tungsten molybdenum sulfide (W3MoS8) [Imm2], pressure: 4 GPa | r²SCAN+D3(BJ) | unit-cell edge length a 3.139 angstrom | unit-cell parameter b 23.71 angstrom | cell parameter along the c axis 5.437 angstrom | theoretical density 7.422 g/cm^3 | mean distance to the closest neighbouring atom 2.391 angstrom | minimum first-shell distance around W 2.386 angstrom
KBa2O6I [R-3] | HSE06 hybrid DFT | unit-cell edge length a 6.230 angstrom | cell parameter along the c axis 14.58 angstrom | theoretical density 5.454 g/cm^3 | mean distance to the closest neighbouring atom 2.106 angstrom
La5Zn3 [P63/mcm] | DFT (PBEsol) | unit-cell edge length a 8.878 angstrom | cell parameter along the c axis 6.627 angstrom | theoretical density 6.540 g/cm^3 | mean distance to the closest neighbouring atom 3.127 angstrom
I2Br [C2] | r²SCAN+D3(BJ) | unit-cell edge length a 7.016 angstrom | unit-cell parameter b 5.557 angstrom | cell parameter along the c axis 12.76 angstrom | theoretical density 4.563 g/cm^3 | mean distance to the closest neighbouring atom 2.758 angstrom | conventional unit-cell parameter β 102.4 °